## low-density amorphous structure of InGaZnO$_{4}$ at 5.24 grams per cubic centimetre, In atom (bonded to 5 O at 2.06 to 2.24 Å), quenched, defect-free, sample ID 7
HSE06 on r2SCAN geometries results
remark: such values missed their lab check, which had only other elements; a learned potential made the glass
nuclear quadrupole interaction constant C_Q(¹¹⁵In): 249 MHz